Crystal & Space group & Case & Theory & Remark & Energy of formation [eV] \\
\hline
ordered Hf$_{0.5}$Ti$_{0.5}$NiSi$_4$ & P1, #1 & V$_{Ni}^{×}$ center (5-fold site), 36-atom cell, μ$_i$ = μ$_i$(pure element) & MACE-MPA-0 (machine-learned potential) & - & 1.22 \\
ScAsO$_3$ & R3m, #160 & V$_{Sc}^{×}$ center, 35-atom cell, μ$_i$ = μ$_i$(pure element) & r²SCAN & - & 10.88 \\
CsCl-type CaPd & - & O$_{i}^{×}$ center, Ca-rich case, periodic cell with 32 atoms & SevenNet-l3i5 (machine-learned potential) & - & -2.95 \\
BaInO$_3$ & Pm$\bar{3}$m, #221 & V$_{Ba}^{×}$ center, 35-atom cell, μ$_i$ = μ$_i$(pure element) & HSE06 & doubtful: it includes the strain energy of another functional's geometry & 11.27 \\
Ga3PAs2 & P3m1 & neutral Ga vacancy (site 4 of 6), 36-atom cell, from the pure elements & HSE06 & doubtful: it includes the strain energy of another functional's geometry & 4.18 \\
Mg4Rh2Ag3 & P-3m1 & neutral Ag-on-Rh antisite, 36-atom cell, from the pure elements & HSE06 & doubtful: it includes the strain energy of another functional's geometry & 0.92 \\
LiCoPO4 & C2/c & neutral P-on-Li antisite, 42-atom cell, from the pure elements & HSE06 & doubtful: it includes the strain energy of another functional's geometry & 7.50 \\
TbRuGa3 & Pm-3m & neutral Tb-on-Ru antisite, 30-atom cell, from the pure elements & PBEsol & - & 2.76 \\
B33 HfPt & Cmcm & neutral Pt vacancy, 24-atom cell, Hf-rich & optB88-vdW & doubtful: it includes the strain energy of another functional's geometry & 1.33 \\
ordered V$_3$W$_{0.5}$Mo$_{0.5}$ & Amm2, #38 & Vac$_{Mo}^{×}$ center, 32-atom cell, μ$_i$ = μ$_i$(pure element) & r²SCAN & - & 3.62 \\
NbW$_3$S$_4$Se$_4$ & P$\bar{6}$m2, #187 & V$_{Se}^{×}$ center (site 1 of 2), 36-atom cell, μ$_i$ = μ$_i$(pure element) & LDA & doubtful: it includes the strain energy of another functional's geometry & 3.31 \\
MgZr2Pt & P4mm & neutral Pt-on-Mg antisite, 32-atom cell, from the pure elements & r2SCAN+SOC & doubtful: it includes the strain energy of another functional's geometry & -1.30 \\
Ga$_3$Al$_4$P$_7$ & R3, #146 & V$_{P}^{×}$ center (next to 2 Al and 2 Ga), 28-atom cell, μ$_i$ = μ$_i$(pure element) & MACE-MPA-0 (machine-learned potential) & - & 3.01 \\
NaRuBi$_2$O$_6$ & R3, #146 & V$_{Bi}^{×}$ center (site 1 of 2), 30-atom cell, μ$_i$ = μ$_i$(pure element) & MS0 & doubtful: it includes the strain energy of another functional's geometry & 4.11 \\
Sr$_2$Ir$_3$AgSn$_4$ & P$\bar{4}$m2, #115 & Ir$_{Sn}^{×}$ center (site 2 of 3), 30-atom cell, μ$_i$ = μ$_i$(pure element) & r2SCAN+SOC & doubtful: it includes the strain energy of another functional's geometry & 1.53 \\
ordered Mg$_{0.5}$Zn$_{0.5}$Ni$_2$ & F$\bar{4}$3m, #216 & B$_{i}^{×}$ center, 24-atom cell, μ$_i$ = μ$_i$(pure element) & SCAN+rVV10 & doubtful: it includes the strain energy of another functional's geometry & 0.69 \\